NbCo4Ni (space group F-43m) by DFT-LDA → DOS near EF (about ±0.4 eV) 1.562 states/eV per atom, degree of spin polarisation around EF -51.68 %, highest spin moment of any atom 0.950 μ_B
rhombohedral SrNiCuGa (space group #160), barium substituting for strontium, 1 in 8 by r²SCAN → DOS near EF (about ±0.4 eV) 0.516 states/eV per atom
tetragonal Sc4ZrCu (space group #123), nickel substituting for copper, 1 in 4 by r²SCAN → DOS near EF (about ±0.4 eV) 1.202 states/eV per atom
orthorhombic HfZrTi2Si8 (space group #25), scandium substituting for zirconium, 1 in 4 by GGA-PBEsol → DOS near EF (about ±0.4 eV) 0.251 states/eV per atom
orthorhombic InAu3Sb (space group #59) by GGA-PBEsol → DOS near EF (about ±0.4 eV) 0.375 states/eV per atom
tetragonal Ti2MoAl5 (space group #123), zirconium substituting for titanium (site 2 of 2), 1 in 8 by r²SCAN → DOS near EF (about ±0.4 eV) 0.616 states/eV per atom
cubic Y2Pd6B (space group #225) by optB86b-vdW → DOS near EF (about ±0.4 eV) 0.413 states/eV per atom
rock-salt tantalum(IV) carbide (space group #225), magnesium substituting for tantalum, 1 in 16 by optPBE-vdW (remark: doubtful) → DOS near EF (about ±0.4 eV) 0.329 states/eV per atom
Nb3C2 (space group R-3c) by HISS → DOS near EF (about ±0.4 eV) 0.350 states/eV per atom
tetragonal Mg2ZrPt9 (space group #123) by HSE → DOS near EF (about ±0.4 eV) 0.555 states/eV per atom
trigonal Zr3S3Se2Te (space group #156), phosphorus substituting for selenium (site 2 of 2), 12.5% P by HISS → DOS near EF (about ±0.4 eV) 0.057 states/eV per atom
TiNb2Sn (space group P42/mmc) by GGA-PBEsol → DOS near EF (about ±0.4 eV) 1.232 states/eV per atom
Fe3Co4Pt (space group I4/mmm), neutral Pt-on-Co antisite, 32-atom cell by GGA-PBEsol → DOS near EF (about ±0.4 eV) 0.837 states/eV per atom, degree of spin polarisation around EF -45.35 %, total spin moment per cell 59.98 μ_B, highest spin moment of any atom 2.881 μ_B
tetragonal La2AlGe2 (space group #127), neutral germanium vacancy, 30-atom cell by GGA-PBEsol → DOS near EF (about ±0.4 eV) 0.521 states/eV per atom
Ti8Mn2CoRh5 (space group I4/mmm) by r²SCAN → DOS near EF (about ±0.4 eV) 0.706 states/eV per atom, degree of spin polarisation around EF 10.44 %, highest spin moment of any atom 1.582 μ_B
Mo3VS3Te5 (space group P1), neutral Te vacancy (site 4 of 5), 24-atom cell by DFT-LDA (remark: doubtful: the average over energy may be far from the value at the Fermi level itself, and can even change the other way) → DOS near EF (about ±0.4 eV) 0.299 states/eV per atom
Pt5SSe9 (space group P3m1), neutral Se vacancy (site 2 of 9), 60-atom cell by DFT-LDA → DOS near EF (about ±0.4 eV) 0.270 states/eV per atom
tetragonal Mg3Si2 (space group #127) by HSE12s → DOS near EF (about ±0.4 eV) 0.250 states/eV per atom
orthorhombic BaTeSe (space group #44), neutral selenium vacancy (next to 2 Te), 36-atom cell by HSE → DOS near EF (about ±0.4 eV) 0.132 states/eV per atom
monoclinic TaPtSe3Te (space group #8), niobium substituting for tantalum, 25% Nb by optB88-vdW → DOS near EF (about ±0.4 eV) 0.481 states/eV per atom
orthorhombic Sr2Ni9Ga (space group #65), aluminum substituting for gallium, 1 in 4 by r²SCAN → DOS near EF (about ±0.4 eV) 0.978 states/eV per atom, degree of spin polarisation around EF -51.53 %, total spin moment per cell 11.87 μ_B, highest spin moment of any atom 0.616 μ_B
MgCuSi (space group P31m), neutral Mg vacancy, 27-atom cell by r²SCAN → DOS near EF (about ±0.4 eV) 0.390 states/eV per atom
hexagonal scandium monotelluride (space group #194), selenium substituting for tellurium (site 2 of 2), 1 in 16 by DFT-LDA → DOS near EF (about ±0.4 eV) 0.601 states/eV per atom
CaSn2Bi2 (space group Cmcm), neutral Bi vacancy (next to 4 Bi, 4 Ca and 4 Sn), 30-atom cell by GGA-PBEsol → DOS near EF (about ±0.4 eV) 0.509 states/eV per atom
tetragonal YIr4Ge6 (space group #121) by r²SCAN → DOS near EF (about ±0.4 eV) 0.283 states/eV per atom
monoclinic Sc8PdCu2 (space group #12) by HSE12 → DOS near EF (about ±0.4 eV) 0.513 states/eV per atom
orthorhombic Pd8GaGe2 (space group #71), cadmium substituting for palladium (next to 2 Ga, 2 Ge and 7 Pd), 6.25% Cd by HSE → DOS near EF (about ±0.4 eV) 0.238 states/eV per atom
orthorhombic molybdenum hemicarbide by HISS → DOS near EF (about ±0.4 eV) 0.430 states/eV per atom
tetragonal YCu4P2 (space group #136), neutral phosphorus-on-copper antisite defect, 28-atom cell by r²SCAN → DOS near EF (about ±0.4 eV) 0.239 states/eV per atom
Mn2Fe2Pd3 (space group Imm2) by HSE → DOS near EF (about ±0.4 eV) 0.318 states/eV per atom, degree of spin polarisation around EF -32.87 %, highest spin moment of any atom 3.875 μ_B
orthorhombic Sc4CdGa11 (space group #40), far pair by r2SCAN+SOC → DOS near EF (about ±0.4 eV) 0.322 states/eV per atom
Sc10Sb5As3Se2 (space group Pm) by HSE → DOS near EF (about ±0.4 eV) 0.237 states/eV per atom, energy of mixing ΔE_mix (reference states: Sc5Sb4Se and Sc5As4Se, both in space group I4/m) 24.02 meV per atom